First-principles data

CH2CHC(CCH)CHC(ads) → CHCHC(CCH)CHC(ads) + H(ads) on the Ru(10-15) surface was studied in RPBE//rev-vdW-DF2 (remark: not checked against measurements), where its reaction energy (each species adsorbed separately) equals -0.04 eV.
SiH3(ads) → SiH2(ads) + H(ads) on the Mo(111) surface was studied in rev-vdW-DF2 (remark: not checked against measurements), where its reaction energy (each species adsorbed separately) equals -0.22 eV.